First-principles data

A (10-10) film of CdTe (about 12 Å thick) was studied in HSE06@PBE, where its ionization potential equals 5.7 eV.
Within GGA-PBEsol, a (100)-oriented orthorhombic CsCuO surface (space group Cmcm) (8.9 Å thick film) is found to have an ionization potential of 2.4 eV.
a (112̄0)-oriented hexagonal Li₃Sb surface (space group P6₃/mmc) (11.4 Å thick film) was studied in PBE+D3, where its ionization potential equals 4.2 eV. As measured, Li3Sb (α, Na3As type, P63/mmc) has an ionisation energy of 3.9 eV (photoemissive threshold).
Within HSE, an ultrathin sheet of 6H-CdI₂ (space group P3m1) (4L) is found to have an ionization potential of 6.9 eV.
Within GGA-PBE, a (010)-oriented monoclinic SiO₂ surface (space group Cc) (8.8 Å thick film) is found to have an ionization potential of 6.6 eV. Measurements on SiO2 (amorphous) find an ionisation energy of 9.4 eV.
Within GGA-PBEsol, a (010)-oriented orthorhombic MgCd₃O₄ surface (space group Amm2) (12.9 Å thick film) is found to have an ionization potential of 5.6 eV.
An ultrathin sheet of WTe₂ (-0.75% in-plane biaxial strain) was studied in HSE, where its ionization potential equals 5.0 eV.
A (112̄0)-oriented slab of LaLuO₃ (approximately 8 Å thick, indexed in the unit cell of the ordered structure) was studied in SCAN, where its ionization potential equals 4.4 eV.
Within rSCAN, an ultrathin sheet of HfZrS₂Se₂ is found to have an ionization potential of 6.1 eV.
An ultrathin sheet of rhombohedral Bi₂Te₃ (space group R3̄m) (2L) was studied in HSE, where its ionization potential equals 5.2 eV. In experiments on Bi2Te3 (R-3m), the ionisation energy is 5.3 eV (photoemission threshold).
Within GGA-PBEsol, a (100)-oriented orthorhombic ZnGeN₂ surface (space group Pna2₁) (8.2 Å thick film) is found to have an ionization potential of 5.6 eV.
Within HSE, a (112̄0)-oriented rhombohedral Al₂NP surface (space group R3m) (5.2 Å thick film) is found to have an ionization potential of 5.7 eV.